First-principles data

Compound; Space group; System; Method; Remark; Computed energy gap [eV]
Cs2LiDyBr6; P4/mmm; -; r2SCAN meta-GGA; -; 0.89
In2GaAl2As5; Imm2; -; HISS+SOC; -; 1.63
Sc2HfZn6; P6/mmm; (10-10) surface, 19.3 Å film; HSE06 hybrid DFT; -; 0.00
Sc3PdNi2; P4/mmm; (110) surface, 4.5 Å film; r²SCAN+rVV10; -; 0.00
BaSrBi2NiTe2O12; R3; -; N12-SX; -; 4.47
Zr4TiZn5; P4/mmm; (110) facet, 4.6 Å thick film; HISS; -; 0.00
In3GaAl2As2P4; Cm; -; DFT-LDA; -; 0.90
Y2Rh2Zn; Immm; -; HSE03; -; 0.00
MgCd2Te3; Cmc21; (110) facet, 4.5 Å thick film; sX-LDA; -; 2.87
Ag2Zn8Ga; C2/m; (100) facet, 20.1 Å thick film; HSE12; -; 0.00
Y2ScIn3Se6; C2/m; (010) facet, 6.0 Å thick film; HSE06 hybrid DFT; -; 0.92
Ni3CuAl3; R3m; (11-20) facet, 6.7 Å thick film; GGA-PBEsol; -; 0.00
Zr5BN4; I4/m; -; AM05; -; 0.00
YLu5Ru4Ni2; I4/mmm; -; HSE06 hybrid DFT; -; 0.00
CdAl4Sb4S; R3m; (11-20) facet, 6.5 Å thick film; r2SCAN meta-GGA; -; 0.61
CuV2O6 (copper metavanadate); P-1; -; PBEsol+DMFT; -; 1.89
Fe4ZnGa; C2/m; (110) facet, 14.0 Å thick film; HISS; -; 0.00
ThCrS3; Pnma; -; GGA-PBEsol; not the ground state; 0.00
ScCuIn; P63/mmc; (11-20) facet, 4.5 Å thick film; HSE06 hybrid DFT; -; 0.00
Hf2TlC MAX phase; -; -; r2SCAN meta-GGA; -; 0.00
HfPt2Au; P4/mmm; (110) surface, 4.9 Å film; HSE06 hybrid DFT; -; 0.00
MnFe; R-3m; -; rSCAN; -; 0.00
InAl4As4Sb; Imm2; -; GGA-PBEsol; -; 0.58
Ni3Cu; R-3m; (11-20) facet, 3.7 Å thick film; HSE06 hybrid DFT; -; 0.00